| formula | case | theory | remark | +4/+3 trap level above the valence band edge of amorphous In2O3 [eV] | +4/+1 trap level above the valence band edge of amorphous In2O3 [eV] |
|---|---|---|---|---|---|
| N-decorated O vacancy near the interface of amorphous HfO2 on amorphous In2O3 | distance from interface 1 into the amorphous HfO2: 2.0 Å | DFT (r2SCAN) | one site in one model; one charge is only metastable; the defect moves or rebonds away from this site; includes a wider rearrangement of the stack; the same calculation in HSE06 missed its lab check | 1.41 | 1.17 |